At the B2GP-PLYP-D3(BJ)//ωB97X-D3(BJ) level, the gas-phase dissociation ZrCpBr2 → ZrCpBr + Br (remark: not checked against measurements) shows a bond dissociation energy (BDE) at 0 K of 4.55 eV.

At the B2GP-PLYP-D3(BJ)//ωB97X-D3(BJ) level, the gas-phase dissociation WEtCl5 → WCl5 + C2H5 (remark: not checked against measurements) shows a bond dissociation energy (BDE) at 0 K of 1.09 eV.

At the CCSD(T)//ωB97X-D3(BJ) level, the removal of SiH3O from gaseous HfCl3(OSiH3) to leave HfCl3 (remark: not checked against measurements) shows a bond dissociation energy (BDE) at 0 K of 6.19 eV.

According to B2GP-PLYP-D3(BJ)//ωB97X-D3(BJ), the gas-phase dissociation LaMe2 → LaMe + CH3 (remark: not checked against measurements) has a bond dissociation energy (BDE) at 0 K of 2.50 eV.

According to CCSD(T)//ωB97X-D3(BJ), the dissociation of HfBr3 into HfBr2 and Br in the gas phase (remark: not checked against measurements) has a bond dissociation energy (BDE) at 0 K of 4.42 eV.

According to PBE0-D3(BJ)//ωB97X-D3(BJ), the dissociation of CdF2 into CdF and F in the gas phase (remark: not checked against measurements) has a bond dissociation energy (BDE) at 0 K of 4.29 eV.

At the r2SCAN-D4//ωB97X-D3(BJ) level, the gas-phase dissociation nHexNH2 → CH3CH2CH2CH2CH2CHNH2 + H (parent molecule: hexylamine) (remark: not checked against measurements) shows a bond dissociation energy (BDE) at 0 K of 3.65 eV.

According to PBE0-D3(BJ)//ωB97X-D3(BJ), the gas-phase dissociation ZrF3(NMe2) → ZrF3 + NMe2 (remark: not checked against measurements) has a bond dissociation energy (BDE) at 0 K of 3.76 eV.